Computed values

[ωB97M-V/C-PCM//B3LYP-D4] SiH3-SiH3 silicon cluster model with its Si-Si bond oxidized by HO2⁻ in aqueous solution, 6 extra explicit H2O, [etchant] = 1 M, multistep oxidation pathway (remark: this method missed its lab check): ΔG‡(25 °C, largest rise from reactants or any earlier minimum) = 60.5 kJ/mol, log10 k (Eyring, per bond, k in s⁻¹, 25 °C, 1 M etchant) = 2.2
[ωB97M-V/C-PCM//B3LYP-D4] the aqueous oxidation of the Ge-Si bond of Ge(OH)3-SiH3 (a cluster model of SiGe) by H2O2 with HCl, 3 further explicit waters, etchant at 1 mol/L, its parts already together, multistep oxidation (remark: this method missed its lab check; ωB97M-V's barriers for Ge and SiGe are far above those from measured etch rates): Gibbs energy of activation at 25 °C taken as the largest increase from the reactants or any preceding minimum on or off the reaction path = 91.5 kJ/mol, log10 of the Eyring rate constant per bond (s⁻¹) at 25 °C and 1 M preassociated etchant = -3.2
[LC-ωPBE-D3(BJ)/SMD//B3LYP-D4] H3O⁺-mediated Si–N hydrolysis in the SiN_x cluster model Si(NH2)3-NH2 in aqueous acid, no further explicit waters, etchant at 1 mol/L, associative path (remark: this method missed its lab check; with so few waters the barrier may be far off; ωB97M-V's Si-N barriers are far below those from measured etch rates): ΔG‡(25 °C, largest rise from reactants or any earlier minimum) = 59.7 kJ/mol, log10 k (Eyring, per bond, k in s⁻¹, 25 °C, 1 M etchant) = 2.3
[ωB97M-V/C-PCM//B3LYP-D4] the aqueous cleavage of the Si-O bond of Si(OSiH3)3-OH (a cluster model of SiO2) by water (helped by ethylenediamine), 3 further explicit waters, etchant at 1 mol/L, associative path (remark: this method missed its lab check): ΔG‡(25 °C, largest rise from reactants or any earlier minimum) = 47.6 kJ/mol, log10 k (Eyring, per bond, k in s⁻¹, 25 °C, 1 M etchant) = 4.5